{"compound": "Co4MnSn6V", "space_group": "Immm", "method": "DFT (r2SCAN)", "V–neighbour distance averaged over the 10 closest atoms [angstrom]": 2.706}
{"compound": "B6CaCrV", "space_group": "Imm2", "method": "DFT (r2SCAN)", "V–neighbour distance averaged over the 10 closest atoms [angstrom]": 2.207}